First-principles data

Compound, System, Functional, Remark, Boron-11 hyperfine tensor eigenvalue closest to zero [MHz], Principal ¹¹B hyperfine coupling constant with the second-largest absolute value [MHz], Principal ¹¹B hyperfine coupling constant with the largest absolute value [MHz], Core polarisation term of the ¹¹B isotropic HFCC [MHz]
hexagonal BN, "pair made of a N-site vacancy and Be at the B position, at the measured lattice, charge +1, spin 1/2, about Cs symmetry, nucleus: B with 3 N at 1.43 to 1.48 Å, 2.38 Å from the atom with the most spin, mean of 2 alike", hybrid DFT (HSE06), this charge is never the stable one; in a test radical the isotropic part was over 25% off the all-electron value, 9.10, 9.33, 13.5, -1.10